Computed values

Calculations on Rb3CdPb4 (Pmmn) with r2SCAN meta-GGA yield a density of states at the Fermi level with spin-orbit coupling of 0.35 per eV per atom.
With r2SCAN meta-GGA, we obtain for SrAg2BiF8 (P-1, #2) a density of states at the Fermi level with spin-orbit coupling of 0.52 per eV per atom.
Calculations on Cu2ZrTe2Se (C2/m, #12) with r2SCAN meta-GGA yield a density of states at the Fermi level with spin-orbit coupling of 0.03 per eV per atom.
With r2SCAN meta-GGA, we obtain for Y4Ir2Au (R-3m, #166) a density of states at the Fermi level with spin-orbit coupling of 0.49 per eV per atom.